Simulation summary

Formula	System	Method	Remark	Initial-state In 1s core-level shift (CLS) from the mean In binding energy in the defect-free film [eV]	In 1s binding energy shift in the initial-state approximation, relative to the same atom without the defect [eV]
amorphous In-Ga oxide (In:Ga = 1:1)	In atom (bonded to 5 O; 2.67 Å from the defect) at an O vacancy holding one H (charge -1; as H on metal; the missing O was bonded to 2 In and 2 Ga; nearest metals Ga at 2.3 Å, In at 2.3 Å, Ga at 2.5 Å, In at 2.7 Å and Ga at 2.8 Å)	r²SCAN	not checked against measurements; a learned potential made the glass; it may ionize in a larger cell; metals trap two of the electrons, and in HSE06 such forms are almost never as stable as charge +1; without the cell's charged background, about 0.2 eV higher per unit of positive charge; with the core hole its sign may differ	-0.13	-0.04
amorphous indium-gallium oxide (1:2 In:Ga)	In atom (bonded to 5 O; 3.66 Å from the defect) at an O vacancy holding one H (charge -1; as H on metal; the missing O was bonded to 2 Ga; nearest metals Ga at 1.4 Å, Ga at 1.7 Å, Ga at 2.6 Å, In at 2.9 Å and In at 3.5 Å)	r²SCAN	not checked against measurements; a learned potential made the glass; metals trap two of the electrons, and in HSE06 such forms are almost never as stable as charge +1; without the cell's charged background, about 0.2 eV higher per unit of positive charge; with the core hole its sign may differ	0.46	-0.17
amorphous In-Zn oxide (In:Zn = 5:1)	In atom (bonded to 5 O; to 4 O without the defect; 3.18 Å from the defect) at an O vacancy (charge +2; the missing O was bonded to 3 In; nearest metals In at 2.3 Å, In at 2.5 Å, In at 3.2 Å, In at 3.6 Å and In at 3.7 Å)	r²SCAN	not checked against measurements; a learned potential made the glass; includes a lasting rearrangement of the glass; without the cell's charged background, about 0.2 eV higher per unit of positive charge; with the core hole its sign may differ	0.32	0.13
amorphous In-Ga oxide (In:Ga = 3:1)	In atom (bonded to 5 O; to 4 O without the defect; 3.77 Å from the defect) at an O vacancy (charge +2; the missing O was bonded to 2 In and 2 Ga; nearest metals Ga at 2.3 Å, In at 2.3 Å, Ga at 2.4 Å, In at 2.6 Å and Ga at 3.4 Å)	r²SCAN	not checked against measurements; a learned potential made the glass; includes a lasting rearrangement of the glass; without the cell's charged background, about 0.2 eV higher per unit of positive charge; with the core hole its sign may differ	0.44	0.20
non-crystalline In–Ga–Zn oxide with [In]:[Ga]:[Zn] = 4:1:1	In atom (neighbours O at 2.01, 2.12, 2.12, 2.27 and 2.31 Å; nearest metal Zn at 3.01 Å; 2.61 Å from the defect) at an O vacancy (charge +2; the missing O was bonded to 3 In and 1 Ga; nearest metals Ga at 2.3 Å, In at 2.6 Å, In at 2.6 Å, In at 2.6 Å and Zn at 2.7 Å)	r²SCAN	not checked against measurements; a learned potential made the glass; without the cell's charged background, about 0.2 eV higher per unit of positive charge; with the core hole its sign may differ	0.69	0.39
amorphous In-Zn oxide (In:Zn = 1:1)	In atom (neighbours O at 2.08, 2.17, 2.22, 2.34 and 2.36 Å; H at 1.83 Å; nearest metal Zn at 2.91 Å; 1.83 Å from the defect) at interstitial H (charge -1; as H on metal; nearest metals In at 1.8 Å, In at 1.9 Å, Zn at 2.9 Å, Zn at 3.0 Å and Zn at 3.2 Å)	r²SCAN	not checked against measurements; a learned potential made the glass; usually not the lowest form at this charge; without the cell's charged background, about 0.2 eV higher per unit of positive charge; with the core hole its sign may differ	0.00	-0.21
non-crystalline In–Ga–Zn oxide with [In]:[Ga]:[Zn] = 3:1:1	In atom (bonded to 5 O; to 6 O without the defect; 3.01 Å from the defect) at an O vacancy with one H 3.9 Å away (charge +1; as H on metal; the missing O was bonded to 1 In and 3 Zn; the metals nearest to the vacant site are Zn at 2.0 Å, Zn at 2.1 Å, Zn at 2.4 Å, In at 2.5 Å and In at 3.0 Å)	r²SCAN	not checked against measurements; a learned potential made the glass; without the cell's charged background, about 0.2 eV higher per unit of positive charge; with the core hole its sign may differ	0.20	-0.10
non-crystalline In–Ga–Zn oxide with [In]:[Ga]:[Zn] = 10:1:1	In atom (bonded to 5 O; 3.50 Å from the defect) at an O vacancy (charge +2; the missing O was bonded to 2 In and 1 Ga; nearest metals Ga at 2.1 Å, In at 2.4 Å, In at 2.4 Å, Zn at 2.9 Å and In at 3.5 Å)	r²SCAN	not checked against measurements; a learned potential made the glass; without the cell's charged background, about 0.2 eV higher per unit of positive charge; with the core hole its sign may differ	0.09	-0.07
amorphous In-Zn oxide (In:Zn = 1:3)	In atom (bonded to 5 O; to 4 O without the defect; 2.82 Å from the defect) at two interstitial H from a split H2 (charge 0; as one H on metal and a hydroxyl; the metals nearest to either H are Zn at 1.6 Å, Zn at 1.7 Å, Zn at 2.5 Å, Zn at 2.5 Å and In at 2.7 Å)	r²SCAN	not checked against measurements; a learned potential made the glass; includes a lasting rearrangement of the glass; with the core hole its sign may differ	0.23	-0.06
non-crystalline In–Ga–Zn oxide with [In]:[Ga]:[Zn] = 5:1:6	In atom (bonded to 6 O; 3.40 Å from the defect) at an O vacancy (charge +2; the missing O was bonded to 4 Zn; nearest metals Zn at 2.5 Å, Zn at 2.6 Å, Zn at 2.6 Å, Zn at 2.9 Å and Zn at 3.0 Å)	r²SCAN	not checked against measurements; a learned potential made the glass; without the cell's charged background, about 0.2 eV higher per unit of positive charge; with the core hole its sign may differ	0.29	-0.15